DFT results

HISS gives an O vacancy with added NH near the interface of amorphous SiO2 on β-Ga2O3(-201) (1.0 Å into the β-Ga2O3 from interface 1) (remark: one site in one model; a metastable level in HSE06; the passivant doesn't stay bonded at the defect; the same calculation in HSE06 missed its lab check) a (+4/+3) CTL referenced to the VBM of β-Ga2O3 of 1.07 eV, a (+3/+2) CTL referenced to the VBM of β-Ga2O3 of 2.17 eV, a (+2/+1) CTL referenced to the VBM of β-Ga2O3 of 1.32 eV and a (+1/0) CTL referenced to the VBM of β-Ga2O3 of 1.86 eV.